Computed values

| compound | symmetry | case | method | remark | result | measured |
|---|---|---|---|---|---|---|
| monoclinic SiSn | Pm | - | GGA-PBE | - | mass per unit volume 4.385 g/cm^3; mean nearest-neighbour (NN) spacing 2.530 angstrom; a-axis length 7.434 angstrom; b-axis length 4.261 angstrom; c lattice constant 7.465 angstrom; conventional-cell β 109.9 degrees | - |
| Zr2O2STe | P21 | - | DFT-LDA | - | a-axis length 5.810 angstrom; b-axis length 5.791 angstrom; c lattice constant 5.845 angstrom; mass per unit volume 6.322 g/cm^3; mean nearest-neighbour (NN) spacing 2.283 angstrom; conventional-cell β 91.95 degrees | - |
| InGaS2 | - | neutral S vacancy (next to 3 In) in a sheet, 36-atom cell | r2SCAN meta-GGA | - | vertical distance between the top and bottom atoms 5.051 angstrom; average displacement of first-nearest-neighbor atoms away from the defect site -0.246 angstrom; maximum change in position of a host atom 0.288 angstrom | - |
| monoclinic GeSiO₄ (001) surface | P2₁/c | 4.7 Å film | RPBE | - | electron affinity 5.60 eV | - |
| InSb₃SeS₂Te₃ | - | 2D slab | GGA-PBE | - | ΔE_mix vs. isostructural 2D InSb₃Se₃Te₃ and 2D InSb₃S₃Te₃ -0.038 meV atom⁻¹ | - |
| orthorhombic Nb₂AsP (010) surface | Imm2 | 3.4 Å film | revPBE | doubtful: it includes the strain energy of another functional's geometry | surface energy σ 1.63 J/m² | - |
| monoclinic magnesium zinc oxide Mg₅ZnO₆ | C2/m | P_O center (next to 4 Mg and 2 Zn), 1 in 12 | SevenNet-l3i5 (machine-learned potential) | - | energy of substitution 6.11 eV | - |
| cubic TiC | - | N_C center, 1 in 16 | r2SCAN meta-GGA | - | a-axis length 4.327 angstrom; average distance from the dopant site to its 6 nearest neighbors 2.163 angstrom; lattice volume change on a per-atom basis -0.417 % | - |
| SnGeSeTe | P4mm | (110) surface, 5.9 Å film | GGA-PBEsol | - | surface energy σ 0.18 J/m² | - |
| orthorhombic Ni₂GaBi intermetallic | Pmn2₁ | (100) surface plane, 4.0 Å film | GGA-PBE | - | mean nearest-neighbour (NN) spacing 2.466 angstrom; slab thickness d between the centres of the outermost atoms 2.278 angstrom; smallest interatomic separation 2.384 angstrom | - |
| rhombohedral tin germanide SnGe (112̄0) surface | R3̄m | 4.3 Å film, hydrogen-capped | GGA-PBEsol | - | surface energy γ relative to the bulk crystal and gas-phase H₂ 0.312 J/m² | - |
| sphalerite-type CdSe (110) surface | - | 10.8 Å film | DFT-LDA | - | calculated E_gap 1.08 eV | bulk CdSe (sphalerite, F-43m): band gap = 1.7 eV (300 K, direct) |